[DFT (r2SCAN)] δ-V2LiO5 (Cmcm): magnetization M = 0.00 μB per atom
[DFT (r2SCAN)] MoNb3Ti7B12C5 (R3m): ΔEf = -0.92 eV atom⁻¹
[DFT (r2SCAN)] Cu3Mg (11-20) (R3m): surface energy γ = 1.42 J m-2
[DFT (r2SCAN)] HfZnAsN (R-3m): magnetization M = 0.00 μB per atom
[DFT (r2SCAN)] Nb2CS2 (Cmmm): theoretical density = 4.86 g/cc, energy above the convex hull of competing phases = 361 meV/atom, atomisation energy per atom = 5.96 eV atom⁻¹, total density of states (TDOS) at EF = 0.30 per eV per atom
[HSEsol] Lu3Ba4HO7I2 (I4mm): atomic volume = 20.1 Å³/atom
[DFT (r2SCAN)] SnIn4MgTe4I3Br (P3m1): shear modulus = 8 GPa, tensile modulus = 19 GPa
[RPBE] Sn2Pd3Ge (100) (P21/c): C adsorption energy (RPBE) = 4.15 eV, ΔE_ads(CH3) at the RPBE level = 0.68 eV, ΔE(*C) − ΔE(*CH3) (GGA-RPBE) = 3.47 eV
[DFT (r2SCAN)] ThLa2O3Te2 (P4/nmm): atomic volume = 22.4 Å³/atom
[hybrid DFT (HSE06)] Y3Pa3Hf2O16 (C222): calculated smallest valence-to-conduction band separation at the same k-point = 4.90 eV
[r2SCAN+rVV10] Cd3Cs5F11 (P4/mmm): calculated band gap Eg = 4.38 eV
[r2SCAN+rVV10] cesium tetrathioarsenate (110) (Pnma) (remark: perhaps lowered by a distortion): surface energy γ = 0.29 J m-2
[r2SCAN+rVV10] Cu2SiSe3 (Cc): magnetization M = 0.00 μB per atom
[r2SCAN+rVV10] CsOH·3H2O (P21/c), neutral O vacancy, O-rich: formation energy E_f = 3.49 eV
[DFT (r2SCAN)] AlNi3Cu2K2O12 (C2/m): ΔEf = -1.30 eV atom⁻¹
[DFT (r2SCAN)] Na2Li9Ti19WB48 (R3m): ΔEf = -0.87 eV atom⁻¹
[r2SCAN+rVV10] Th2O3Te (001) (P4/nmm): surface energy γ = 0.20 J m-2
[RPBE] AlZn7Pt48Ni7La (111) (F-43m): H adsorption energy (RPBE) = -0.34 eV, ΔE_ads(OH) at the RPBE level = -0.31 eV, ΔE(*H) − ΔE(*OH) (GGA-RPBE) = -0.03 eV
[DFT (r2SCAN)] LaNb3O9 (Pna21): theoretical density = 5.88 g/cc, energy above the convex hull of competing phases = -1 meV/atom, atomisation energy per atom = 6.89 eV atom⁻¹
[DFT (r2SCAN)] copper(II) tantalate (Immm): theoretical density = 8.14 g/cc, atomisation energy per atom = 6.65 eV atom⁻¹
[RPBE] NiCo2Sc2Si (112) (Cmcm) (remark: on (112), with the saddle 0.03 eV below the gas): DFT-RPBE N2 dissociation barrier starting from the gas-phase molecule = 0.00 eV
[DFT (r2SCAN)] Al12Ti (P63/m): theoretical density = 2.97 g/cc, energy above the convex hull of competing phases = 98 meV/atom, atomisation energy per atom = 3.71 eV atom⁻¹, total density of states (TDOS) at EF = 0.52 per eV per atom
[DFT (r2SCAN)] BaCsHO (F-43m): ΔEf = -1.44 eV atom⁻¹
[DFT (r2SCAN)] MoSi2P4 (R3m): theoretical density = 3.43 g/cc, energy above the convex hull of competing phases = -8 meV/atom, atomisation energy per atom = 4.43 eV atom⁻¹